First-principles data

[PBE+D3(BJ)] AlInSbBi (Pmm2): DOS near E_F (about ±0.4 eV) = 0.273 states/eV per atom
[DFT (r2SCAN)] Hf₂TiCN₂ (P3m1): DOS near E_F (about ±0.4 eV) = 0.289 states/eV per atom
[revPBE] CrMoN₂ (chromium molybdenum nitride) (P6₃/mmc): DOS near E_F (about ±0.4 eV) = 0.598 states/eV per atom
[DFT (r2SCAN)] D023 HfAl₃, substitutional Ta on the Hf site, on 1 of 10 sublattice sites: DOS near E_F (about ±0.4 eV) = 0.266 states/eV per atom
[DFT (LDA)] Ti2SiGe (C2/m), As substituting for Si, 25% As: DOS near E_F (about ±0.4 eV) = 0.593 states/eV per atom
[DFT (PBEsol)] Zr₂CN (R-3m), substitutional Si on the C site, on 1 of 8 sublattice sites: DOS near E_F (about ±0.4 eV) = 0.289 states/eV per atom
[DFT (PBE)] Ta2W3C2N3 (P3m1), H substituting for N (site 1 of 3), 11.1% H: DOS near E_F (about ±0.4 eV) = 0.254 states/eV per atom
[DFT (r2SCAN)] HfWTi₂O₈ (hafnium tungsten titanium oxide) (Cmm2), neutral Ti vacancy defect (site 1 of 2), 24 atoms/cell: DOS near E_F (about ±0.4 eV) = 0.000 states/eV per atom
[DFT (PBEsol)] CoCuSn2 (P-3m1), Zn substituting for Co, 16.7% Zn: DOS near E_F (about ±0.4 eV) = 0.592 states/eV per atom
[DFT (LDA)] rutile IrO₂, substitutional Cl on the O site, on 1 of 16 sublattice sites: DOS near E_F (about ±0.4 eV) = 0.479 states/eV per atom
[rev-vdW-DF2] HfTiSi₂ (hafnium titanium silicide) (Pmc2₁), substitutional Zr on the Ti site, 12.5% Zr substitution: DOS near E_F (about ±0.4 eV) = 0.362 states/eV per atom
[DFT (PBEsol)] Na3AgIn2 (Fd-3m), neutral Na-on-In antisite, 24-atom cell: DOS near E_F (about ±0.4 eV) = 0.366 states/eV per atom
[DFT (PBE)] NiCo₂S₄ (nickel cobalt sulfide) (I4₁/amd): DOS near E_F (about ±0.4 eV) = 0.527 states/eV per atom
[DFT (r2SCAN)] NaSn₂As₂ (sodium tin arsenide) (R-3m): DOS near E_F (about ±0.4 eV) = 0.258 states/eV per atom
[vdW-DF2] Si₅C₃Ge₂ (R3m): DOS near E_F (about ±0.4 eV) = 0.237 states/eV per atom
[DFT (r2SCAN)] HfZrTiN₃ (hafnium zirconium titanium nitride) (P3m1), neutral antisite Zr on the Ti sublattice, 24 atoms/cell: DOS near E_F (about ±0.4 eV) = 0.329 states/eV per atom